am-InGaZnO4, O atom (bonded to 1 In and 3 Zn; 3.30 Å from the defect) at an O vacancy holding one H (charge +1; as H on metal; the missing O was bonded to 1 In and 3 Zn; nearest metals Zn at 1.9 Å, Zn at 2.0 Å, In at 2.0 Å, Zn at 2.8 Å and Zn at 3.3 Å)
functional: DFT (r2SCAN)
remark: not checked against measurements; a learned potential made the glass; includes a lasting rearrangement of the glass; without the cell's charged background, about 0.2 eV higher per unit of positive charge; with the core hole its sign may differ
O 1s BE shift (initial state only) vs. mean O BE of the defect-free film: 0.19 eV
initial-state ΔBE(O 1s) vs. the same atom without the defect: 0.08 eV

single Mn atom on freestanding 1H-WS2 monolayer with two adjacent S column vacancies (four S atoms missing)
functional: HSE06+rVV10 on r2SCAN+rVV10 geometries
remark: not checked against measurements; assumes that the spin changes freely
barrier to cross the sheet from its landing position: 3.43 eV

corundum (aluminum oxide), Ru_i, net spin 2 μB at charge +4 and 1 μB at charge +3
functional: DFT (r2SCAN)
remark: the same atoms are lower as another defect; it has rearranged away from the named sites; an unsure charge correction; such energies were too low in their lab check
vertical emission energy for radiative electron capture at charge state +4: 5.68 eV
E_abs for hole photoemission to the valence band from q = +4 (vertical): 1.47 eV

gas-phase reaction InEtCl2 → InHCl2 + C2H4
functional: CCSD(T)//PBE0-D3(BJ)
remark: not checked against measurements
molar enthalpy of reaction, Δ_rH_m, at 298 K: 113.1 kJ mol⁻¹